monoclinic cesium potassium osmium oxide Cs3K2OsO6 (space group #12); r2SCAN; ρλ product along the least favorable axis 428 ×10⁻¹⁶ Ω m²; spin polarization of the current 100 %